free-standing (011) slab of polar orthorhombic (Pca21) ZrO2 with 8 cation layers, polar axis: c, positive face: 1 × (O → N) per cell, negative face: 1 × (O → F) per cell, cell area: 38 Å²
functional: r2SCAN on r2SCAN+rVV10 geometries
remark: not checked against measurements; rough, as the bare film leaves this phase
energy change from the bare film (per pair of charges put on the faces, taking up HF and NH3 and giving off H2O, negative if favorable): 1.941 eV

free-standing (011) slab of polar orthorhombic (Pca21) HfO2 with 8 cation layers, polarization along c, 1 F⁻ adsorbed on the positive surface and 1 O replaced by F on the negative surface per 37 Å² cell
functional: LDA on r2SCAN+rVV10 geometries
remark: not checked against measurements; rough, as the bare film leaves this phase
per-pair energy of placing charges on the bare film's surfaces by reaction with HF and elimination of H2O (negative means energetically favourable): -2.208 eV

free-standing (001) slab of polar orthorhombic (Pca21) Hf0.5Zr0.5O2 with 6 cation layers, each surface loses 2 O per 26 Å² cell and gains 2 F per atom lost, polar direction c, Hf and Zr ordered in alternate layers, face polarities refer to the film as cut
functional: LDA on r2SCAN+rVV10 geometries
remark: not checked against measurements; the film left that phase as it relaxed, and what it became depends on the search; rough, as the bare film leaves this phase
total-energy change per oxygen atom of the bare film replaced by 2 F, with uptake of HF and release of H2O (exothermic if negative): -2.880 eV